| Formula | Space group | Case | Method | Remark | Static εr | experiment |
|---|---|---|---|---|---|---|
| BaSr3Mg2As4 | Cm, No. 8 | in the BaSr3Mg2P4 lattice | PBEsol | doubtful | 14.9 | - |
| Y3LuO6 | P3m1, No. 156 | - | PBEsol | - | 19.8 | - |
| BiSbIn2O6 | Pmn2_1, No. 31 | - | PBEsol | - | 52.3 | - |
| BaPbBO3Br | P3, No. 143 | biaxial ε∥ = -1.2%, (0001) plane | PBEsol | - | 9.9 | - |
| Ra2LaPO6 | Fm-3m, No. 225 | - | SOGGA | - | 21.0 | - |
| Cu2ScAlS3Se | P1, No. 1 | - | PBEsol | - | 11.6 | - |
| hexagonal lanthanum sesquioxide | - | - | r2SCAN+D3(BJ) | - | 24.9 | static permittivity 30 (approximate value) |
| Li2TiTeO6 | R3, No. 146 | - | r2SCAN | - | 14.4 | - |
| BaSr8As6 | R-3, No. 148 | - | PBEsol | doubtful | 18.3 | - |
| ramsdellite-type titanium(IV) oxide | - | (100) in-plane biaxial strain of +2.4%, no out-of-plane cell relaxation | PBEsol | - | 209.9 | unstrained TiO2 (rutile, P42/mnm): static permittivity 104 (ceramic, microwave frequency) |
| Be2ZnCdSe4 | I-4, No. 82 | - | r2SCAN+D4 | - | 9.0 | - |
| Mg5Se2Te3 | I-4m2, No. 119 | uniaxial strain ∥ [001]: +1.6%, transverse dimensions constant | r2SCAN | - | 7.3 | - |
| InMoO4F | C2/m, No. 12 | at p = 3 GPa | PBEsol | - | 7.2 | - |
| LiTiRhPb | F-43m | +1% uniaxial strain along [001] | r2SCAN | - | 35.2 | - |
| ZnSnF6 (zinc hexafluorostannate) | R-3, No. 148 | (0001) in-plane biaxial strain of +3%, no out-of-plane cell relaxation | r2SCAN | - | 5.7 | - |
| CsLiI2 | P4/nmm, No. 129 | uniaxial strain ∥ [001]: +3%, transverse dimensions constant | PBEsol | - | 8.7 | - |